Calculated properties

Within r2SCAN+D3(BJ)+SOC, KPtF6 (R-3m, no. 166) is found to have an average volume per atom of 14.6 A^3/atom.